First-principles data

1. elementary step N2* → 2N* on Ir(111) with a F precoverage of 13.6 × 10¹⁴ atoms/cm², surface cell area 1.03 nm²: r2SCAN+rVV10//rev-vdW-DF2 (remark: not checked against measurements) reaction energy with each species adsorbed separately 2.74 eV